- CaCl2 (R-3m): HSE06@PBE computed band gap 6.87 eV; vs lab value: CaCl2 (Pnnm): band gap = 10.5 eV (single crystal, XPS and quantum yield)
- ordered PbHf0.5Ti0.5O3 (P4/mmm): HSE06 computed band gap 2.88 eV
- ordered Ge0.5Si2.5N4 (I-4), (001) plane strained biaxially by +1.6%, remaining dimensions unchanged: HSE06@PBE computed band gap 4.79 eV
- AgCu2Au (P3m1), (10-10) biaxial strain, ε = -2.4%: r²SCAN computed band gap 0.00 eV
- PtAuCu2Zn4 (Pmmm): TPSS computed band gap 0.00 eV
- Mg4PbSiO8 (F-43m), (111) biaxial strain, ε = +1%: PBEsol computed band gap 1.63 eV
- ordered AlTe0.25Se0.5S0.25 (P3m1): LDA computed band gap 0.55 eV
- MoS2 (P21/m): HSE06 computed band gap 0.00 eV
- Sn3Se4Te2 (C2/m), at 1.5 GPa: PBE+rVV10L computed band gap 0.00 eV
- ordered In0.25Ga0.75Te0.375Se0.625 (P3m1), P = 0.5 GPa: LDA computed band gap 0.26 eV
- N-phase NaNbO3: HSEsol computed band gap 4.08 eV; vs lab value: NaNbO3 (Pbcm): band gap = 3.48 eV
- GaSn11 (Cm), (001) biaxial strain, ε = -1.6%: PBE+D3(BJ) computed band gap 0.00 eV
- beta-quartz SiO2: HSE06@PBE computed band gap 7.46 eV; vs lab value: SiO2 (quartz, P3121): band gap = 9.0 eV (approximate)
- ScBN2 (P3m1), at the lattice parameters of AlBN2: rev-vdW-DF2 computed band gap 1.94 eV
- YGa3N4 (Cmmm), at the lattice parameters of YSc3N4: PBE computed band gap 0.00 eV
- ZrReS4 (P-6m2), (0001) biaxial strain, ε = -0.5%: LDA+SOC computed band gap 0.00 eV
- Ge2ZrSnO6 (Amm2): HSE06@PBE computed band gap 2.71 eV
- Mn2ZnAl (P4/mmm), +1.6% [001] uniaxial strain: PBEsol computed band gap 0.00 eV
- Ga2CS (R3m), +2% [0001] uniaxial strain: GW (G0W0@PBE) computed band gap 1.43 eV
- Fe3Co10Pt (P3m1), (0001) biaxial strain, ε = -2%: PBEsol computed band gap 0.00 eV
- GaSc3O6 (R3): PBE0 computed band gap 6.88 eV
- LaYAl2O6 (R32): WC computed band gap 4.50 eV
- Ta2Mo2O11 (R-3m): HSE06@PBE computed band gap 4.36 eV
- Pb2ZrTiO6 (P4/mmm): B3LYP computed band gap 3.85 eV
- Pt3Fe (P4/mmm), +0.8% [100] uniaxial strain: LDA computed band gap 0.00 eV
- Pd3Cd3Sb2 (Pm): revTPSS computed band gap 0.00 eV
- CeAuSn (P63mc): PBEsol computed band gap 0.00 eV
- Hf2ZrNbO8 (Pmm2), (001) biaxial strain, ε = -1.5%: PBEsol computed band gap 0.00 eV
- KAuS5 (Ibam), +2.4% shear strain between [010] and [001]: PBE computed band gap 1.79 eV
- Fe6CoPt (P4/mmm), (001) plane strained biaxially by +1%, remaining dimensions unchanged: PBE computed band gap 0.00 eV
- cubic AlP, (111) biaxial strain, ε = -1.6%: HSE06 computed band gap 2.25 eV; vs lab value: unstrained AlP (zincblende, F-43m): band gap = 2.43 eV (300 K, indirect)
- Rb2CaZnF6 (P4/mmm): HSE06@PBE computed band gap 7.23 eV